First-principles data

[HSEsol] GaAl4N5 (I-4), (100) surface, 13.9 Å film: calculated smallest valence-to-conduction band gap at the same k-point = 2.059 eV
[MACE-MPA-0 (machine-learned potential)] CdHg2SeTe2 (Imm2, orthorhombic): incompressibility = 35 GPa
[PET-OMat-S (machine-learned potential)] CaPtZn2 (R3m, rhombohedral): formation energy per atom = -0.6 eV/atom
[TASK] ScInZnSe3(010) slab (P21/m, monoclinic), d_slab = 7.8 Å: IP = 5.1 eV
[LAK] Ca3TaN3 (Cmcm, orthorhombic), neutral Ar_{i} defect, pure-element reservoirs, 28-atom supercell (remark: doubtful: it includes the strain energy of another functional's geometry): energy of formation = 4.9 eV
[r2SCAN] MgZn2Se2Te(100) slab (Imm2, orthorhombic), d_slab = 8.3 Å: electron affinity (EA) = 3.3 eV
[r2SCAN] Ba3Zr2PbO9 (P-3m1, trigonal): conduction-band effective mass = 0.65 m_0
[rVV10] InTaOBr4 (C2, monoclinic), ultrathin sheet, 4L: cleaving energy = 0.3 J m-2